According to r²SCAN+rVV10, Co(CO)3(NO) on a suspended single layer of MoS2 (non-dissociative adsorption, θ = 0.72 nm⁻²) has a minimum non-bonding separation of adsorbate N from surface S of 3.44 Å.